Computed values

When Si3P4 in P6_3/m (under 4 GPa pressure) is calculated with optB88-vdW, the cell volume per atom is 21.3 Å^3/atom.

When ordered MoS1.5Se0.5 in P-3m1 (shear strain of +3% between the [1-100] and [11-20] directions) is calculated with GFN1-xTB (tight binding), the hole effective mass mh* harmonically averaged over directions is 1.088 mₑ, the total energy per atom referenced to zero strain is 2.678 meV atom⁻¹ and the shear stress component is 1.543 GPa.